Compound & Symmetry & System & Method & pFET on-current I$_{on}$ [μA/μm] \\
\hline
orthorhombic indium monosulfide & Pnnm & carriers: holes, level: amset-hse06, length: 16, thickness: 5, oxide: 1, gates: 2, supply: 0.7, off: -8 & DEVSIM, from AMSET on HSE06's bands & 687 \\